Formula & Case & Method & Remark & ²⁹Si HFC A$_{xx}$ (principal value of smallest magnitude) [MHz] & Intermediate-magnitude principal value of the ²⁹Si hyperfine tensor [MHz] & ²⁹Si principal hyperfine coupling constant of largest magnitude [MHz] \\
\hline
elemental silicon & carbon at an interstitial site paired with carbon at an interstitial site, charge -1, spin 1/2, about Cs symmetry, nucleus: Si with 4 Si at 2.31 to 2.36 Å, 3.35 Å from the atom with the most spin, mean of 2 alike & HSE06 & the isotropic part lacks core polarization & -47.8 & -48.3 & -60.9 \\